According to DFT (r2SCAN), Y2LaCa [R-3m] has a width of the hyperbolic frequency range of 0.00 eV and a mean ε2 over 800–2500 nm (interband only, no Drude term) of 43. At the DFT (r2SCAN) level, In4Pd5Ba2 [Fmmm] shows a width of the hyperbolic frequency range of 0.00 eV and a mean ε2 over 800–2500 nm (interband only, no Drude term) of 41. According to DFT (r2SCAN), Al3Ir2Mg [Cmmm] has a width of the hyperbolic frequency range of 0.05 eV and a mean ε2 over 800–2500 nm (interband only, no Drude term) of 7.4. According to DFT (r2SCAN), In3Ag2Ca [Immm] has a width of the hyperbolic frequency range of 0.00 eV and a mean ε2 over 800–2500 nm (interband only, no Drude term) of 52. At the DFT (r2SCAN) level, InRh6Sc5 [Immm] shows a width of the hyperbolic frequency range of 0.00 eV and a mean ε2 over 800–2500 nm (interband only, no Drude term) of 47. According to DFT (r2SCAN), Sn3AlIn2Y2 [Pmmm] has a width of the hyperbolic frequency range of 0.00 eV and a mean ε2 over 800–2500 nm (interband only, no Drude term) of 49. At the DFT (r2SCAN) level, Ho7Rh3 [P63mc] shows a width of the hyperbolic frequency range of 0.00 eV and a mean ε2 over 800–2500 nm (interband only, no Drude term) of 45. At the DFT (r2SCAN) level, AlRhY2 [P21/m] shows a width of the hyperbolic frequency range of 0.00 eV and a mean ε2 over 800–2500 nm (interband only, no Drude term) of 45. At the DFT (r2SCAN) level, Zn2Ni2Sc [C2/m] shows a width of the hyperbolic frequency range of 0.00 eV and a mean ε2 over 800–2500 nm (interband only, no Drude term) of 37. According to DFT (r2SCAN), AlCuCa [Pnma] has a width of the hyperbolic frequency range of 0.00 eV and a mean ε2 over 800–2500 nm (interband only, no Drude term) of 40. According to DFT (r2SCAN), Y2CoIrSi4 [Amm2] has a width of the hyperbolic frequency range of 0.00 eV and a mean ε2 over 800–2500 nm (interband only, no Drude term) of 29. At the DFT (r2SCAN) level, AlAuCu [Ama2] shows a width of the hyperbolic frequency range of 0.00 eV and a mean ε2 over 800–2500 nm (interband only, no Drude term) of 20. At the DFT (r2SCAN) level, BiSnIn5 [P4/mmm] shows a width of the hyperbolic frequency range of 0.00 eV and a mean ε2 over 800–2500 nm (interband only, no Drude term) of 75. According to DFT (r2SCAN), LaAg4In8 [I4/mmm] has a width of the hyperbolic frequency range of 0.00 eV and a mean ε2 over 800–2500 nm (interband only, no Drude term) of 66. According to r2SCAN+rVV10, GaNi2Te3 [P-3m1] has a width of the hyperbolic frequency range of 0.00 eV and a mean ε2 over 800–2500 nm (interband only, no Drude term) of 46. According to DFT (r2SCAN), Al3Zn4Ag2 [C2/m] has a width of the hyperbolic frequency range of 0.00 eV and a mean ε2 over 800–2500 nm (interband only, no Drude term) of 72. According to DFT (r2SCAN), Sn4AuRh [P4/mmm] has a width of the hyperbolic frequency range of 0.00 eV and a mean ε2 over 800–2500 nm (interband only, no Drude term) of 34. At the r2SCAN+rVV10 level, Y6Se5 [C2/m] shows a width of the hyperbolic frequency range of 0.00 eV and a mean ε2 over 800–2500 nm (interband only, no Drude term) of 37. At the DFT (r2SCAN) level, FeCoRh2 [I-4m2] shows a width of the hyperbolic frequency range of 0.00 eV and a mean ε2 over 800–2500 nm (interband only, no Drude term) of 57. According to DFT (r2SCAN), BaMg2Ni [Cmcm] has a width of the hyperbolic frequency range of 0.00 eV and a mean ε2 over 800–2500 nm (interband only, no Drude term) of 32. At the DFT (r2SCAN) level, AuRu3Sc4 [P4/mmm] shows a width of the hyperbolic frequency range of 0.00 eV and a mean ε2 over 800–2500 nm (interband only, no Drude term) of 40. According to DFT (r2SCAN), Hf2AgIn [P4/mmm] has a width of the hyperbolic frequency range of 0.00 eV and a mean ε2 over 800–2500 nm (interband only, no Drude term) of 40. According to r2SCAN+rVV10, La3PTe2 [Immm] has a width of the hyperbolic frequency range of 0.00 eV and a mean ε2 over 800–2500 nm (interband only, no Drude term) of 5.1. According to DFT (r2SCAN), Nb2NiLaN4 [Cmcm] has a width of the hyperbolic frequency range of 0.35 eV and a mean ε2 over 800–2500 nm (interband only, no Drude term) of 11. According to DFT (r2SCAN), Ga2MgCa [P4/mmm] has a width of the hyperbolic frequency range of 0.00 eV and a mean ε2 over 800–2500 nm (interband only, no Drude term) of 37. According to DFT (r2SCAN), Al3Ga4La2 [Cmce] has a width of the hyperbolic frequency range of 0.00 eV and a mean ε2 over 800–2500 nm (interband only, no Drude term) of 54. At the DFT (r2SCAN) level, Ga3AuY [I4mm] shows a width of the hyperbolic frequency range of 0.10 eV and a mean ε2 over 800–2500 nm (interband only, no Drude term) of 35. According to DFT (r2SCAN), Mg4Ir3Zn [I4/mmm] has a width of the hyperbolic frequency range of 0.00 eV and a mean ε2 over 800–2500 nm (interband only, no Drude term) of 44. At the DFT (r2SCAN) level, Ni5RhIn3Sn3 [Pmm2] shows a width of the hyperbolic frequency range of 0.00 eV and a mean ε2 over 800–2500 nm (interband only, no Drude term) of 29. At the r2SCAN+rVV10 level, SrLa2InO [P4/mmm] shows a width of the hyperbolic frequency range of 0.00 eV and a mean ε2 over 800–2500 nm (interband only, no Drude term) of 24. According to DFT (r2SCAN), CuNbTi2 [P4/mmm] has a width of the hyperbolic frequency range of 0.00 eV and a mean ε2 over 800–2500 nm (interband only, no Drude term) of 49. At the DFT (r2SCAN) level, ScCaSe2 [R-3m] shows a width of the hyperbolic frequency range of 0.23 eV and a mean ε2 over 800–2500 nm (interband only, no Drude term) of 2.6.